{"formula": "Rh3Co13", "sg": "P-6m2", "case": "manganese-for-rhodium substitution (site 1 of 2), substitution level 1/9", "xc": "r2SCAN", "lattice constant a [angstrom]": 5.074, "c [angstrom]": 8.238, "mean distance between the dopant and its 12 nearest neighbours [angstrom]": 2.566, "per-atom volume change ΔV/V_0 [%]": -0.133}
{"formula": "BaLaAl2Ge2", "sg": "P-3m1", "xc": "PET-OMAD-S (machine-learned potential)", "shear modulus (VRH average) [GPa]": 30.87, "Young's modulus E in the Hill approximation [GPa]": 77.69, "elastic stiffness coefficient c11 [GPa]": 100.4, "elastic stiffness coefficient c12 [GPa]": 43.67, "elastic stiffness coefficient c13 [GPa]": 33.13, "elastic stiffness coefficient c33 [GPa]": 71.62}
{"formula": "Y2AuCuSi2(11-20) surface", "sg": "P-6m2", "case": "6.3 Å thin film", "xc": "PBEsol", "surface energy γ [J/m²]": 1.69}
{"formula": "BaMnAs2O8(100) surface", "sg": "C2/m", "case": "12.1 Å thin film", "xc": "HSE06", "remark": "not the ground state", "theoretical band gap [eV]": 2.21}
{"formula": "Zn2Cd3STe4", "sg": "P1", "xc": "HSE06", "theoretical band gap [eV]": 1.74}
{"formula": "Ca2IrPdZn(100) surface", "sg": "Imm2", "case": "6.2 Å thin film", "xc": "PET-MAD-S 1.6 (machine-learned potential)", "surface energy γ [J/m²]": 1.29}
{"formula": "Ag3Cu4", "sg": "R3", "xc": "r2SCAN", "mean density of states in a window of roughly ±0.4 eV centred on E_F [states/eV per atom]": 0.271}
{"formula": "CoSi(100) surface", "sg": "Pnma", "case": "10.6 Å thin film", "xc": "LDA", "remark": "doubtful: it includes the strain energy of another functional's geometry", "surface energy γ [J/m²]": 3.46}
{"formula": "Cs2NaCrF6", "sg": "Fm-3m", "xc": "HSE06", "net magnetization [Bohr magnetons per atom]": 0.30}
{"formula": "W3MoSeTe7", "sg": "P3m1", "case": "neutral selenium-on-tungsten antisite (site 1 of 3), vs. pure elements, 36 atoms/cell", "xc": "SevenNet-l3i5 (machine-learned potential)", "remark": "doubtful: it includes the strain energy of another functional's geometry", "formation energy E_f [eV]": 2.47}
{"formula": "ordered Sr0.8Ca0.2O", "sg": "I4/m", "xc": "PBEsol", "bulk modulus [GPa]": 97}
{"formula": "Ni2P2O7", "sg": "C2/m", "case": "neutral O vacancy (site 3 of 3), 33-atom cell", "xc": "PBEsol+DMFT", "remark": "not the ground state", "largest local d moment surviving at long times in the paramagnet [μ_B]": 1.911, "largest equal-time local magnetic moment of any d shell [μ_B]": 1.935}
{"formula": "Y6AsSe5", "sg": "C2/m", "xc": "GAM", "theoretical band gap [eV]": 0.00}
{"formula": "Na2CN2", "sg": "C2/m", "case": "(100) surface, 11.8 Å film", "xc": "sX-LDA", "CBM depth below vacuum [eV]": 1.87}
{"formula": "TiV2N(100) surface", "sg": "P4/nmm", "case": "4.5 Å thin film", "xc": "r2SCAN", "surface energy γ [J/m²]": 2.83}
{"formula": "Mg2TiGa", "sg": "P4/mmm", "case": "molybdenum-for-titanium substitution, substitution level 1/8", "xc": "PBEsol", "mean density of states in a window of roughly ±0.4 eV centred on E_F [states/eV per atom]": 0.535}
{"formula": "PtPd5As", "sg": "P4/mmm", "xc": "rev-vdW-DF2", "mean density of states in a window of roughly ±0.4 eV centred on E_F [states/eV per atom]": 0.864}
{"formula": "B2 CoGa", "case": "rhodium-for-gallium substitution, substitution level 1/16", "xc": "LDA", "mean density of states in a window of roughly ±0.4 eV centred on E_F [states/eV per atom]": 0.739}
{"formula": "Sc6InGa", "sg": "P4/mmm", "case": "Nb substituting for Sc (next to 4 In and 8 Sc), 1 in 24", "xc": "r2SCAN", "energy of substitution [eV]": 0.59}
{"formula": "Nb8AsP7", "sg": "Amm2", "case": "Se substituting for P (site 4 of 5), 1 in 14", "xc": "r2SCAN+rVV10", "energy of substitution [eV]": 0.49}
{"formula": "Hf2PdSb3", "sg": "P-4m2", "case": "Au substituting for Pd, 1 in 4", "xc": "HSE06", "remark": "doubtful: it includes the strain energy of another functional's geometry", "energy of substitution [eV]": 0.56}
{"formula": "Ti2Fe3Pt4(001) surface", "sg": "C2/m", "case": "15.3 Å thin film", "xc": "HISS", "remark": "doubtful: it includes the strain energy of another functional's geometry", "surface energy γ [J/m²]": 1.85}
{"formula": "CaMg2S3(010) surface", "sg": "Immm", "case": "13.5 Å thin film", "xc": "SCAN+rVV10", "CBM depth below vacuum [eV]": 1.77}
{"formula": "PbMn2Br6", "case": "iodine-for-bromine substitution (next to 3 Mn) in a sheet, substitution level 1/18", "xc": "r2SCAN+rVV10", "theoretical widest band gap in the vicinity of the Fermi level [eV]": 2.879, "theoretical energy gap between occupied and unoccupied states [eV]": 2.879}